Calculated properties

When the reaction SiMe3(NHSiMe3) → hmds* + H* (by N-H scission; SiMe3(NHSiMe3) = hexamethyldisilazane) on W (110), bare (cell footprint 1.13 nm²) is calculated with RPBE//r²SCAN+rVV10 (remark: not checked against measurements), the reaction energy (from the separated reactants to the adsorbed products, with the surface annealed) is 0.81 eV. We ran rev-vdW-DF2 on the band of the bend of SiH bonded to three N (the lower in wavenumber of 2 such; 15 modes per cell) on β-Si3N4(0001) with 6.0 Si-H and 6.0 NH per nm² (1.5 nm² cell) (remark: such values missed their lab check in r2SCAN+rVV10) and found that its harmonic wavenumber (intensity-weighted mean) is 824 cm-1. We ran HSE06 hybrid DFT on a Si dangling bond (backed by three Si) with added SH near the interface of HfO2 on Si(001) (distance from interface 1 0.6 Å, within Si, upper (001) face adjoining HfO2) (remark: one site in one model; shallow levels aren't counted; a lower structure may be missing) and found that its stable charge across the gap of Si is 0.00 e. When the gas-phase dissociative electron attachment e⁻ + InMe(NEtMe) → InMe + NEtMe⁻ is calculated with CCSD(T)//ωB97X-D3(BJ) (remark: not checked against measurements), the thermochemical threshold energy at 0 K is 0.46 eV. When a ferroelectric o-phase (Pca21) Hf0.5Zr0.5O2 (001) layer between two grounded Hf-terminated HfN (111) contacts (ordered alloy, 8 cation layers thick, HfN (NaCl structure) strained to the film's in-plane lattice, single-domain state, abrupt interfaces, polarization zero at cubic fluorite) is calculated with LDA on r²SCAN+rVV10 geometries (remark: the same calculation in r2SCAN+rVV10 missed its lab check; the electrode is strained by up to 5.3%; includes any change in the interface's bonding), the change in the electron barrier on polarization switching (pointing away from the electrode minus toward it) is 0.26 eV. When [Cu(H2O)4]⁺(aq) + C2H3N4⁻(aq) ⇌ [Cu(C2H4N4)(OH)](aq) + 3 H2O (ligand, in any protonation state: 3-amino-1,2,4-triazole) is calculated with LC-ωPBE-D3(BJ)/SMD//B3LYP-D4 with no outer waters (remark: the same calculation in ωB97M-V/SMD missed its lab check; the method's mean absolute error on like measurements is 8.8 log units), the log10 of the binding constant at 25 °C is 19.9. When an In atom (with a share of the trapped electrons; neighbours O at 2.08, 2.30, 2.40 and 2.42 Å; nearest metal Zn at 2.78 Å; 4.0 Å from the defect) at interstitial H (charge -1; as a hydroxyl; nearest metals Ga at 2.4 Å, Zn at 2.5 Å, Ga at 2.6 Å, Zn at 2.6 Å and Zn at 3.0 Å) in amorphous InGaZnO4 of low density (5.24 g/cm³) is calculated with HSE06 ΔSCF on r²SCAN geometries (remark: not checked against measurements; a learned potential made the glass; metals trap two of the electrons, and in HSE06 such forms are almost never as stable as charge +1; includes a lasting rearrangement of the glass; without the cell's charged background, about 0.2 eV higher per unit of positive charge), the core-level In 3d binding-energy shift (relative to its element's mean in the defect-free film) is -0.15 eV. When an MFM capacitor at 0 V (ferroelectric: Pca21 HfO2 (111), both electrodes: N-terminated VN (111)) (monodomain film of 6 cation layers, rocksalt VN electrodes strained to the film lattice, sharp interfaces, P relative to cubic fluorite) is calculated with r²SCAN+rVV10 (remark: not checked against measurements; the electrode is strained by up to 7.3%; an electrode reconstructed; sensitive to the k-mesh; sensitive to spin), the electric displacement field in the film's middle is 34.9 μC/cm². We ran HISS on As substituting for O in β-gallium oxide [C2/m] (O site type: 3 × Ga at mean 1.91 Å, spin polarization 0 μB at q = +1 and 1 μB at q = 0, metastable minimum used for q = +1) (remark: a lower electronic state was found; one charge is never the lowest (negative U); one vibration describes it poorly; such values missed their lab check) and found that its Huang Rhys factor (charge +1, from the geometry of charge 0) is 38, its effective phonon energy (charge +1, along the +1/0 configuration coordinate) is 47 meV and its effective phonon energy (charge 0, along the +1/0 configuration coordinate) is 41 meV. We ran r²SCAN+rVV10 on pseudomorphic Ta on Mo(100) (2 monolayers) (remark: the slab's magnetism may be an artefact) and found that its work function is 4.40 eV, its shortest distance from the first layer to substrate Mo is 2.75 Å, its Bader charge per atom of the first layer is 0.38 e, its magnitude of the top layer's Hirshfeld spin moment per atom is 0.01 μB and its top layer's d-band centre relative to the Fermi level is 0.66 eV. We ran DFT-LDA on (B, H) co-doped anatase TiO2 (1 B_Ti + 1 H_i in 8 f.u.) (lowest-energy config. found, stress σ = 0) (remark: the same calculation in r2SCAN+rVV10 missed its lab check; these methods wrongly put other TiO2 phases below rutile) and found that its energy relative to the rutile phase is 11.6 meV per formula unit. We ran optB88-vdW//rev-vdW-DF2 on c-[C(CHC)CHCHCHCH]* + O* → c-[C(CHC)CCHCHCH]* + OH* on Ir(111) (remark: the same calculation in rev-vdW-DF2 missed its lab check; the barrier may be too low, as DFT didn't follow the whole path) and found that its activation barrier from the separately adsorbed reactants is 1.52 eV. We ran r²SCAN + T-matrix and Boltzmann transport on a substitutional Se dopant in diamond cubic silicon [Fd-3m] (q = +1, 1 unpaired spin, without phonon-carrier scattering) (remark: this method missed its lab check on dopants that give free carriers; leaves out scattering by the defect's spin or reorientation) and found that its threshold defect concentration (lowering the lattice thermal conductivity at 300 K by 10%) is 3.6e+18 cm⁻³ and its threshold defect concentration (lowering the lattice thermal conductivity at 300 K by 50%) is 6.8e+19 cm⁻³. When Lu5Si3C [P63/mcm] (at the r2SCAN equilibrium geometry) is calculated with HSE06 + Boltzmann transport with a constant mean free path (remark: not checked against measurements), the transverse orbital magnetoresistance Δρ/ρ (averaged over three axes, with field times mean free path at 100 T nm) is 2.9 %, the transverse orbital magnetoresistance Δρ/ρ (averaged over three axes, with field times mean free path at 1000 T nm) is 63 %, the longitudinal orbital magnetoresistance Δρ/ρ (averaged over three axes, with field times mean free path at 100 T nm) is 1.5 % and the longitudinal orbital magnetoresistance Δρ/ρ (averaged over three axes, with field times mean free path at 1000 T nm) is 23 %. We ran r2SCAN meta-GGA on Si substituting for Zn adjacent to a vacant Zn site in zincite (zinc oxide) (net charge 0 e) and found that its Bader charge of O (one atom 3.2 Å from the defect's centre) is -1.49 e, its Bader charge of Zn (mean over 2 atoms 3.6 Å from the defect's centre) is 1.27 e, its Bader charge of O (one atom 3.6 Å from the defect's centre) is -1.24 e, its Bader charge of Zn (mean over 2 atoms 4.2 Å from the defect's centre) is 1.27 e and its Bader charge of Zn (mean over 3 atoms 4.3 Å from the defect's centre) is 1.27 e. When interstitial Cu in B-Nb2O5 [C2/c] is calculated with r2SCAN meta-GGA, the Bader charge of the Cu atom (defect charge +5) is 1.57 e, the Bader charge of the Cu atom (defect charge +4) is 1.51 e, the Bader charge of the Cu atom (defect charge +3) is 1.47 e, the Bader charge of the Cu atom (defect charge +2) is 1.24 e and the Bader charge of the Cu atom (defect charge +1) is 0.87 e. We ran r²SCAN+rVV10 on orthorhombic antipolar HfO2 (space group No. 61, Pbca) containing beryllium on 9.38% of its cation sites and charge-balancing oxygen vacancies on 4.69% of its O sites (stress-free, Hf29Be3O61 SQS supercell, one configuration) and found that its effective coordination number of Be is 3.2, its mean bond length of Be is 1.609 Å, its effective coordination number of Hf is 6.6, its mean bond length of Hf is 2.122 Å, its effective coordination number of O is 3.0 and its mean bond length of O is 2.044 Å. We ran transition-state theory on rev-vdW-DF2//r²SCAN+rVV10 on the reaction O-H* + Ru(tmm)(CO)3 → O-Ru(CO)3(tmm·H)* (Ru(tmm)(CO)3 = tricarbonyl(trimethylenemethane)ruthenium) at a full inhibitor layer of acetylacetone (enol) (bound by Hacac + OH* → C5H7O2* + H2O; 2.8 per nm²) on w-CoO(0001) with a bridging OH density of 5.7 × 10¹⁴ cm⁻² (Co native oxide model) (1.40 nm² surface unit cell, gas-phase pressure of 10 Pa) (remark: not checked against measurements; from a constrained structure, not a true saddle; other bonds change too; this method nearly closes the oxide's gap; with estimated vibrations) and found that its log10 of the net rate per site in s⁻¹, ignoring competing reactions (150 °C) is -25.9, its log10 of the net rate per site in s⁻¹, ignoring competing reactions (250 °C) is -21.1 and its log10 of the net rate per site in s⁻¹, ignoring competing reactions (350 °C) is -17.8. We ran HSE06 on r²SCAN geometries on an In atom (bonded to 6 O; 3.30 Å from the defect) at an O vacancy (charge +2; the missing O was bonded to 1 In and 2 Ga; nearest metals In at 1.9 Å, Ga at 2.0 Å, Ga at 2.1 Å, In at 3.3 Å and In at 3.4 Å) in non-crystalline In-Ga oxide of metal composition In:Ga = 1:2 (remark: such values missed their lab check, which had only other elements; a learned potential made the glass; includes a lasting rearrangement of the glass) and found that its quadrupole coupling C_Q of ¹¹⁵In is 234 MHz. When the process FeCl3(g) + e⁻ → FeCl2(g) + Cl⁺(g) + 2e⁻ is calculated with CCSD(T)//ωB97X-D3(BJ) (remark: not checked against measurements), the thermochemical threshold energy at 0 K is 15.34 eV. When an isolated Xe⁰–Ir⁰ atom pair (lowest state found, V(r)/(Z_1Z_2e²/4πε_0r)) is calculated with scalar-relativistic r²SCAN (remark: not checked against measurements; lacks spin-orbit coupling, which matters here), the screening function (2 Å apart) is 0.000111, the screening function (2.2 Å apart) is 3.36e-05, the screening function (2.4 Å apart) is 1.13e-05, the screening function (2.6 Å apart) is 1.18e-06 and the screening function (2.8 Å apart) is -6.4e-06. When the Ti_Al substitutional defect at the coincidence interface between Al3Sc(111) and O-terminated SiO2(0001) (α-quartz) (one solute atom per 0.87 nm², with SiO2 strained 1.7% and 1.7% to fit a 3:4 surface-cell match at 30° rotation) is calculated with r2SCAN meta-GGA (remark: this method missed its lab check; an idealized interface, with no sites tried inside the SiO2; the partner has distorted; a lower structure may exist; the conductor would break within itself first; the fracture surfaces are metastable; the bare oxygen-rich face may have a lower form), the Rice-Wang change in the work of separation per solute atom (negative if embrittling) (solute on the Al3Sc fracture surface) is 0.44 eV and the change in the work of separation per area (solute on the Al3Sc fracture surface) is 0.08 J/m². When He migration by the interstitial mechanism in HfO2 [Pca21] (path: the lowest for long-range travel along one line, charge 0) is calculated with DFT (PBEsol) (remark: a rival form or path lies close; not checked against measurements), the lowest principal value of the saddle's elastic dipole less the ground state's orientation average (positive if it expands the crystal) is -2.5 eV, the middle principal value of the saddle's elastic dipole less the ground state's orientation average (positive if it expands the crystal) is 4.8 eV and the highest principal value of the saddle's elastic dipole less the ground state's orientation average (positive if it expands the crystal) is 13.9 eV. We ran ωB97M-V//r²SCAN+rVV10 on (CH3)2AlCl adsorbed on unterminated InP(110) (coverage 0.68 × 10¹⁴ cm⁻², molecular state) (remark: the same calculation in r2SCAN+rVV10 missed its lab check; counts from the monomer, though the vapour can be largely dimers) and found that its adsorption energy (negative if bound) is -1.87 eV.